| compound | space group | case | theory | remark | E_f [eV] |
|---|---|---|---|---|---|
| AsIn3N2 | Cm, no. 8 | V_{As}⁰ (site 1 of 2), 36-atom cell, μi = μi(pure element) | GGA-PBEsol | - | 1.00 |
| barium lanthanum silver sulfide BaLaAgS3 | P21/m, no. 11 | S_{Ag}⁰, 24-atom cell, μi = μi(pure element) | PET-OMat-S (machine-learned potential) | - | 1.21 |
| niobium nitride Nb3N2 | R-3c, no. 167 | H_{i}⁰, 40-atom simulation cell, Nb-rich chemical potentials | OFR2 | doubtful: it includes the strain energy of another functional's geometry | 0.01 |
| Cd3Hg3S5Te | Cm, no. 8 | V_{S}⁰ (site 3 of 3), 36-atom cell, μi = μi(pure element) | r2SCAN meta-GGA | doubtful: it includes the strain energy of another functional's geometry | 1.74 |
| intermetallic RhCu7 | Fm-3m, no. 225 | N_{i}⁰, 32-atom simulation cell, Rh-rich chemical potentials | SevenNet-l3i5 (machine-learned potential) | - | 0.99 |
| Cd8S3Se3Te2 | Pm | neutral Se-on-S antisite (site 1 of 2), 32-atom cell, from the pure elements | HSE06 hybrid DFT | doubtful: it includes the strain energy of another functional's geometry | 0.03 |
| FH2K3 | I4/mmm, no. 139 | V_{K}⁰ (next to 4 F and 2 H), 30-atom cell, μi = μi(pure element) | r2SCAN meta-GGA | - | 3.52 |
| intermetallic Sc4RuIr3 | I4/mmm, no. 139 | V_{Sc}⁰, 32-atom cell, μi = μi(pure element) | HSE06 hybrid DFT | doubtful: it includes the strain energy of another functional's geometry | 5.90 |
| magnesium gallium sulfide Mg2Ga2S5 | P-3m1, no. 164 | V_{Ga}⁰, 36-atom cell, μi = μi(pure element) | r²SCAN+rVV10 | doubtful: it includes the strain energy of another functional's geometry | 5.24 |
| CoZnSnO4 | Imma | neutral Sn-on-Co antisite, 28-atom cell, from the pure elements | DFT-LDA | doubtful: it includes the strain energy of another functional's geometry | -0.12 |
| barium scandium palladium antimonide Ba2ScPd4Sb3 | P-4m2, no. 115 | V_{Ba}⁰, 30-atom cell, μi = μi(pure element) | r2SCAN meta-GGA | - | 3.49 |
| Ba8Pt3Pd2 | C2/m | neutral Pd vacancy, 26-atom cell, from the pure elements | r²SCAN+rVV10 | - | 0.67 |